Simulation summary

Formula; System; Theory; Remark; Log10 of the rate constant of crossing the barrier in s⁻¹ (400 °C); Log10 of the rate constant of crossing the barrier in s⁻¹ (600 °C); Log10 of the rate constant of crossing the barrier in s⁻¹ (800 °C); Log10 of the rate constant of crossing the barrier in s⁻¹ (1000 °C)
fully strained Si0.75Ge0.25(001)-(2×1) on the Si lattice, H-covered, in-plane strain −1.0%; reaction H* + H* → H2(g) (recombinative desorption) at the two atoms of one dimer (Si-H and Si-H), 2.36 nm² cell; transition-state theory on HSE06-D3(BJ)//r2SCAN+rVV10; "r2SCAN+rVV10 missed its lab check on barriers; one random arrangement of the alloy"; -5.8; -1.4; 1.4; 3.3